Calculations on Ge₂BiSbTeSe₄ in Cm, #8 with GGA-PBEsol (remark: doubtful: it includes the strain energy of another functional's geometry) yield an enthalpy of mixing ΔH_mix from the Cm end members Ge₂BiSbTe₅ and Ge₂BiSbSe₅ of 12.24 meV atom⁻¹.
With GGA-PBEsol, we obtain for Ge₂BiSbTe₂Se₃ in Cm, #8 (remark: doubtful: it includes the strain energy of another functional's geometry) an enthalpy of mixing ΔH_mix from the Cm end members Ge₂BiSbTe₅ and Ge₂BiSbSe₅ of 4.523 meV atom⁻¹.